First-principles data

Task: estimate the PET-OMAD-S (machine-learned potential) result for La6SbBiAs4 (C2).
Answer: Voigt–Reuss–Hill shear modulus 21.55 GPa, modulus of elasticity (Hill average) 57.82 GPa, highest Γ-point phonon frequency of the simulation cell 156.9 cm-1, mixing energy relative to La6SbBi5 and La6SbAs5 in the C2/m structure 8.386 meV/atom, Poisson's ratio (Hill) 0.342 and v_L (polycrystal) 3.694 km/s

Q: What does r²SCAN+D3(BJ) give for W3SeS5 (Cm)?
A: The Voigt–Reuss–Hill shear modulus is 41.75 GPa, the modulus of elasticity (Hill average) is 101.8 GPa, the mixing energy relative to WS2 and WSe2 in the R3m structure is 0.913 meV/atom and the Poisson's ratio (Hill) is 0.219.

Q: What does PET-OMat-S (machine-learned potential) give for Rh3Ga2Al2 (R-3m)?
A: The Voigt–Reuss–Hill shear modulus is 50.70 GPa, the modulus of elasticity (Hill average) is 136.4 GPa, the elastic tensor component C11 is 236.6 GPa, the elastic tensor component C12 is 104.4 GPa, the elastic tensor component C13 is 103.1 GPa and the elastic tensor component C33 is 231.4 GPa.

Q: What does PET-MAD-S 1.6 (machine-learned potential) give for Sc3AsSe2 (C2/m)?
A: The Voigt–Reuss–Hill shear modulus is 48.86 GPa, the modulus of elasticity (Hill average) is 122.2 GPa, the Poisson's ratio (Hill) is 0.251, the v_L (polycrystal) is 5.439 km/s, the v_t (polycrystal) is 3.136 km/s and the θ_D^el is 378.9 K.

Task: estimate the PET-OMat-S (machine-learned potential) result for ordered Sr0.375Ca0.625 (Cmmm).
Answer: Voigt–Reuss–Hill shear modulus 6.65 GPa, modulus of elasticity (Hill average) 17.24 GPa and Poisson's ratio (Hill) 0.297

Q: What does MACE-MPA-0 (machine-learned potential) give for Fe2PdNi (I4/mmm)?
A: The Voigt–Reuss–Hill shear modulus is 68.41 GPa, the modulus of elasticity (Hill average) is 179.8 GPa, the elastic tensor component C11 is 197.0 GPa, the elastic tensor component C12 is 141.1 GPa, the elastic tensor component C13 is 129.9 GPa and the elastic tensor component C33 is 266.6 GPa.

Task: estimate the SevenNet-0 (machine-learned potential) result for Pt2FeNi2Si2 (C2/m).
Answer: Voigt–Reuss–Hill shear modulus 32.37 GPa, modulus of elasticity (Hill average) 91.29 GPa, highest Γ-point phonon frequency of the simulation cell 314.0 cm-1, mixing energy relative to Pt2Ni3Si2 and Pt2Fe3Si2 in the C2/m structure 32.12 meV/atom, Poisson's ratio (Hill) 0.410 and v_L (polycrystal) 4.297 km/s

Q: What does DFT-r2SCAN give for NaLiMnBr4 (I-4)?
A: The Voigt–Reuss–Hill shear modulus is 2.17 GPa, the modulus of elasticity (Hill average) is 5.95 GPa, the elastic tensor component C11 is 12.42 GPa, the elastic tensor component C12 is 6.32 GPa, the elastic tensor component C13 is 7.54 GPa and the elastic tensor component C33 is 7.28 GPa.

Q: What does SevenNet-l3i5 (machine-learned potential) give for Ta4MnSi (P4/mcc)?
A: The Voigt–Reuss–Hill shear modulus is 43.34 GPa, the modulus of elasticity (Hill average) is 121.0 GPa, the elastic tensor component C11 is 255.6 GPa, the elastic tensor component C12 is 190.7 GPa, the elastic tensor component C13 is 167.3 GPa and the elastic tensor component C33 is 214.7 GPa.

Q: What does PET-OMat-S (machine-learned potential) give for ordered Zr0.5Ti0.5As (R3m)?
A: The Voigt–Reuss–Hill shear modulus is 64.30 GPa, the modulus of elasticity (Hill average) is 162.9 GPa, the elastic tensor component C11 is 186.4 GPa, the elastic tensor component C12 is 58.82 GPa, the elastic tensor component C13 is 93.87 GPa and the elastic tensor component C33 is 189.1 GPa.

Task: estimate the PET-MAD-S 1.6 (machine-learned potential) result for Ca2AgInSe4 (I-42m).
Answer: Voigt–Reuss–Hill shear modulus 4.20 GPa, modulus of elasticity (Hill average) 12.17 GPa, elastic tensor component C11 42.00 GPa, elastic tensor component C12 38.35 GPa, elastic tensor component C13 37.05 GPa and elastic tensor component C33 41.44 GPa

Q: What does vdW-DF-C09 give for SbH4I (P4/nmm)?
A: The Voigt–Reuss–Hill shear modulus is 9.79 GPa, the modulus of elasticity (Hill average) is 25.47 GPa, the elastic tensor component C11 is 37.44 GPa, the elastic tensor component C12 is 4.40 GPa, the elastic tensor component C13 is 20.21 GPa and the elastic tensor component C33 is 32.16 GPa.

Task: estimate the SevenNet-l3i5 (machine-learned potential) result for La2Ir2RuNi (C2/m).
Answer: Voigt–Reuss–Hill shear modulus 30.52 GPa, modulus of elasticity (Hill average) 85.46 GPa, highest Γ-point phonon frequency of the simulation cell 195.4 cm-1, mixing energy relative to La2Ru3Ni and La2Ir3Ni in the R-3m structure 0.942 meV/atom, Poisson's ratio (Hill) 0.400 and v_L (polycrystal) 3.885 km/s

Q: What does EAM (force field) give for Pt7Au2 (P-31m)?
A: The Voigt–Reuss–Hill shear modulus is 43.66 GPa, the modulus of elasticity (Hill average) is 122.0 GPa, the elastic tensor component C11 is 272.5 GPa, the elastic tensor component C12 is 165.6 GPa, the elastic tensor component C13 is 153.7 GPa and the elastic tensor component C33 is 297.6 GPa.

Q: What does PET-OMat-S (machine-learned potential) give for ordered RbCl0.2I0.8 (Immm)?
A: The Voigt–Reuss–Hill shear modulus is 5.21 GPa, the modulus of elasticity (Hill average) is 13.25 GPa, the Poisson's ratio (Hill) is 0.272, the v_L (polycrystal) is 2.261 km/s, the v_t (polycrystal) is 1.265 km/s and the θ_D^el is 114.1 K.

Q: What does DFT-HSE06 give for Cs5AuAsP (R3m)?
A: The Voigt–Reuss–Hill shear modulus is 6.04 GPa, the modulus of elasticity (Hill average) is 16.16 GPa, the mixing energy relative to Cs5AuAs2 and Cs5AuP2 in the R-3m structure is -0.460 meV/atom, the Poisson's ratio (Hill) is 0.337, the v_L (polycrystal) is 2.206 km/s and the v_t (polycrystal) is 1.093 km/s.